A neutral S vacancy (site 4 of 4) in a sheet of ScPS4 (36-atom cell) was studied in HSE06 (remark: doubtful), where its ionization energy equals 6.7 eV.